DFT results

DFT-HSE06 run on Ca2Cd3ZnO6 (C2, no. 5) finished: computed band gap = 2.55 eV
WC run on BeCN2 (I-4m2), at 2.5 GPa finished: computed band gap = 3.62 eV